Si-O bond-breaking step in wet etching of SiO2 (modeled by the Si(OSiH3)2(OCH3)-OSiH3 cluster) by liquid water, 3 further explicit waters, in pure water, associative path by ωB97M-V/SMD//B3LYP-D4 (remark: this method missed its lab check) => Gibbs energy of the reactant complex relative to the separated reactants (25 °C) 20.0 kJ/mol, Gibbs energy of the first transition state relative to the separated reactants (Si-O forms, 25 °C) 59.0 kJ/mol, Gibbs energy of the first intermediate relative to the separated reactants (adduct, 25 °C) 56.0 kJ/mol, Gibbs energy of the second intermediate relative to the separated reactants (adduct, 25 °C) 84.3 kJ/mol, Gibbs energy of the third intermediate relative to the separated reactants (adduct, 25 °C) 72.1 kJ/mol, Gibbs energy of the fourth intermediate relative to the separated reactants (adduct, 25 °C) 72.3 kJ/mol
loss of H⁺ from [Al(C3H3O4)(H2O)4]²⁺ to form [Al(C3H2O4)(H2O)4]⁺ in aqueous solution, ligand, in any protonation state: malonate by r²SCAN-D4/SMD//B3LYP-D4 with 12 explicit outer waters (remark: the same calculation in ωB97M-V/SMD missed its lab check; the method's mean absolute error on like measurements is 2.6 log units) => pKa at 25 °C -2.5
gas-phase abstraction from ZrCl4 by atomic hydrogen to form ZrCl3 and HCl by PW6B95-D3(BJ)//ωB97X-D3(BJ) (remark: the same calculation in ωB97M-V missed its lab check on activation energies; the saddle lies below the separated products) => activation enthalpy at 298 K (from separated reactants, doublet path) 43.4 kJ/mol
free-standing (110)-cut membrane of rutile-structured TiO2 (P42/mnm) comprising 4 cationic layers, 2×1 cell, with 1 NH3 taken up on each face per 38 Å² cell by LDA on r²SCAN+rVV10 geometries (remark: not checked against measurements; sensitive to the arrangement of H) => magnitude of the difference between its faces' vacuum levels 0.00 eV
H2O2 on p(2×2)-O/Ir(111), 0.25 ML O in fcc hollows, coverage 0.98 per nm², intact by rev-vdW-DF2 (remark: not checked against measurements; at best metastable, as a reacted form is lower in r2SCAN+rVV10) => adsorption energy (negative if bound) -0.81 eV
amorphous indium-gallium oxide (1:5 In:Ga), Ga atom (bonded to 4 O; 3.23 Å from the defect) at an O vacancy holding one H (charge +1; as H on metal; the missing O was bonded to 3 Ga; nearest metals Ga at 1.8 Å, Ga at 2.2 Å, Ga at 2.3 Å, Ga at 2.8 Å and Ga at 3.4 Å) by r2SCAN (remark: not checked against measurements; a learned potential made the glass; without the cell's charged background, about 0.2 eV higher per unit of positive charge; with the core hole its sign may differ) => initial-state Ga 1s binding-energy shift (relative to its element's mean in the defect-free film) 0.00 eV, initial-state Ga 1s binding-energy shift (relative to the same atom without the defect) 0.14 eV
C-type Y2O3, Mo in an interstitial position by DD-RSH-CAM => distance from the Mo atom to its nearest neighbour, O (charge 0) 2.30 Å
Mo(110) with one threefold-site O atom per two top-layer Mo atoms (2×1 periodicity), Hf atom (bonded to 4 I, and to 2 O of the surface) of intact adsorbed HfI4, coverage 0.89 per nm² by RPBE ΔSCF on r²SCAN+rVV10 geometries (remark: not checked against measurements; less sure for a transition metal in a compound) => core-level Hf 4f7/2 binding-energy shift (relative to Hf bonded to 4 I in gaseous HfI4, after adding the adsorbate-free surface's work function) -2.07 eV
BaTiO3 [P4mm], tetragonal perovskite structure, in shear on (010) along [100], other stresses relaxed by RPBE (remark: the same calculation in r2SCAN missed its lab check; in r2SCAN the structure is unstable, or nearly so, even before it's strained; earlier instabilities weren't tested) => ideal shear strength (first peak of the true stress) 16.4 GPa
monoclinic HfO2 [P21/c], F-for-O substitution, on the O site with 3 Hf neighbours at a mean 2.08 Å, net spin 0 μB at charge +1 and 1 μB at charge 0 by HSE06 (remark: from an extrapolated curve; such barriers missed their lab check, and real ones can be far lower) => classical capture barrier from the configuration-coordinate curves (electron capture at charge +1) 0.11 eV, Marcus capture barrier (electron capture at charge +1) 0.13 eV
non-crystalline Si3N4 with 4.3 surface NH2 and 4.3 surface NH per square nanometer, reaction N-H* + SiMe2Cl2 → N-SiMe2Cl* + HCl (SiMe2Cl2 = dichlorodimethylsilane), 1.16 nm² cell, gas at 10 Pa by transition-state theory on ωB97M-V//r²SCAN+rVV10 (remark: r2SCAN+rVV10 missed its lab check on sticking probabilities; its edge-sharing tetrahedra may be unusually reactive; one patch of a glass that a learned potential made; other bonds change too; the adsorbed by-product has given its proton to another atom; the slab has a lower form) => log10 of the reverse rate constant in s⁻¹ (250 °C) -0.2
gas-phase reaction Si(OMe)3(O2CH) → SiH(OMe)3 + CO2 by ωB97M(2)//PBE0-D3(BJ) (remark: not checked against measurements) => activation enthalpy at 298 K (one step) 229.2 kJ/mol
acid hydrolysis of the In–N bond in the InN cluster model In(OH)F(H2O)-NHIn(OH)2(H2O) by aqueous H3O⁺, 3 further explicit waters, etchant at 1 mol/L, hydrolysis by LC-ωPBE-D3(BJ)/SMD//B3LYP-D4 (remark: this method missed its lab check; the metal has fewer neighbors than in many solids, so may react far more easily than its film; the metal may hold too few waters; ωB97M-V's barriers on metals are below measured ones; forms with a further bridge, which can be much lower, were left out) => Gibbs energy barrier at 25 °C (largest rise from the reactants or any minimum reached first) 75.8 kJ/mol, log10 of the Eyring rate per bond in s⁻¹ (25 °C, 1 mol/L of etchant) -0.5
bare Si(100) in the p(2×2) buckled-dimer reconstruction, C atom (bonded to 3 H and N; one of 4 alike) of intact adsorbed SiH2(NMe2)2, coverage 0.85 per nm² by HSE06 ΔSCF on r²SCAN+rVV10 geometries (remark: not checked against measurements; partly dissociated, with a bond stretched by over 18%) => core-level C 1s binding-energy shift (relative to C bonded to 3 H and N in gaseous SiH2(NMe2)2) -0.14 eV
electron-impact dissociative attachment of CoOCl gas forming CoCl and O⁻ by B2GP-PLYP-D3(BJ)//ωB97X-D3(BJ) (remark: not checked against measurements; spin-contaminated; an electronic state is unsure) => thermochemical threshold energy at 0 K 3.45 eV
Ti-doped polar orthorhombic HfO2 (Pca2₁) with Ti on 6.25% of cation sites, (111) film at +1% biaxial strain, one quasi-random Hf30Ti2O64 cell, uniform polarization reversal with the polar and spacer layers swapping roles by r2SCAN (remark: the same calculation in r2SCAN+rVV10 missed its lab check; real films switch at far lower fields) => intrinsic coercive field from the path's steepest slope (forward) 8.5 MV/cm, intrinsic coercive field from the path's steepest slope (backward) 8.5 MV/cm
gaseous MoCpF2, name: (cyclopentadienyl)difluoromolybdenum by PBE0-D3(BJ)//ωB97X-D3(BJ) (remark: not checked against measurements; a ground state's spin is unsure) => vertical ionization energy 7.72 eV, adiabatic ionization energy 7.05 eV, vertical electron affinity 0.94 eV, adiabatic electron affinity 1.20 eV
gas-phase dissociative ionization e⁻ + Co(CO)(NO)(NCMe) → Co(NO)(NCMe)⁺ (rearranged) + CO + 2 e⁻, NCMe: acetonitrile by ωB97M-V//ωB97X-D3(BJ) (remark: not checked against measurements; far from the other functionals; spin-contaminated; a ground state's spin is unsure) => thermochemical threshold energy at 0 K 6.99 eV
product complex (PC) for IrF6 + HCOOH → Ir(HCOO)F5 + HF (protolysis, gas phase), quartet by PW6B95-D3(BJ)//ωB97X-D3(BJ) (remark: not checked against measurements; strong spin-orbit coupling is left out) => enthalpy at 298 K relative to the separated reactants 16.5 kJ/mol
*SiBrCl2 → *SiCl2 + *Br on C54-TiSi2(111) (Si-terminated) by r²SCAN+rVV10//rev-vdW-DF2 (remark: not checked against measurements) => reaction energy (each species adsorbed separately) -0.04 eV
the reaction C2H5* → CH3CH* + H* on Si-terminated IrSi(011) (axes b < a < c) by rev-vdW-DF2 (remark: this method missed its lab check) => activation barrier from the adsorbed reactant 1.03 eV
RhSi [P213], Rh on Si's site by PBEsol + dilute-defect thermodynamics (remark: not checked against measurements) => effective (Arrhenius) formation energy at 300 °C (stoichiometric crystal) 1.98 eV, effective (Arrhenius) formation energy at 300 °C (0.2 at.% excess Rh) 0.00 eV, effective (Arrhenius) formation energy at 300 °C (0.2 at.% excess Si) 4.61 eV
clean W(110), reaction Mo(PhEt)2 → C16H19Mo* + H* (by C-H scission; Mo(PhEt)2 = bis(ethylbenzene)molybdenum) at a full inhibitor layer of ethanol (bound by EtOH → C2H5O* + ½ H2; 6.7 per nm²), less one molecule per cell,, 1.48 nm² cell by r²SCAN+rVV10 (remark: an unconfirmed saddle; the inhibitors move aside, over an unknown barrier; the reference layer relaxed to a lower form) => Bader charge of the reacting C atom at the transition state -0.24 e, Bader charge of the reacting H atom at the transition state -0.20 e
OH-terminated amorphous SiO2 (4.1 OH nm⁻²), reaction O-[C3H9Si]* + Ir(acac)3 → O-Ir(acac)2* + [C3H9Si]acac (Ir(acac)3 = tris(acetylacetonato)iridium) at a full inhibitor layer of (dimethylamino)trimethylsilane (bound by SiMe3(NMe2) + H* → SiC3H9* + C2H7N; 2.8 per nm²), less one molecule per cell,, 1.45 nm² cell by optB88-vdW//r²SCAN+rVV10 (remark: not checked against measurements; one patch of a glass that a learned potential made; the slab has a lower form) => reaction energy (from the separated reactants to the adsorbed products) 1.25 eV, reaction energy (from the separated reactants to the separated products) 2.23 eV